We ran r2SCAN+rVV10 on a shorted capacitor of wurtzite Al0.67Sc0.33N (0001) between Pt(111) electrodes (8 cation planes thick, ordered alloy with zigzag chains of the rarer cation, fcc Pt strained to fit the film, abrupt single-domain model, polarized from bottom to top, with one N moved from the film's outermost layer into the electrode at the top interface, one per 55 Å², neutral cell) (remark: not checked against measurements) and found that its distance of the closest scandium atom from the vacancy site in the optimised geometry is 2.44 Å, its distance of the closest platinum atom from the vacancy site in the optimised geometry is 2.08 Å, its distance of the closest nitrogen atom from the vacancy site in the optimised geometry is 3.00 Å, its distance of the closest aluminum atom from the vacancy site in the optimised geometry is 2.08 Å and its distance of the migrated N to its nearest Pt in the relaxed structure is 1.95 Å.